Simulation summary

| crystal | symmetry | functional | ΔE$_f$ [eV atom⁻¹] |
|---|---|---|---|
| LaMg$_2$Ni$_9$ | R-3m | r2SCAN | -0.20 |